Q: What does HSE06-D3(BJ)//r2SCAN+rVV10 give for H2O adsorbed on a full inhibitor layer of bis(dimethylamino)dimethylsilane (bound by SiMe2(NMe2)2 + H* → SiC4H12N* + C2H7N; 2.1 per nm²) on amorphous SiO2 with 4.1 OH per nm² (1.45 nm² cell) (remark: r2SCAN+rVV10 missed its lab check on layers' densities and losses; one patch of a glass that a learned potential made; the slab has a lower form)?
A: The ΔE_ads for the molecularly adsorbed state (negative = stable) is -0.59 eV.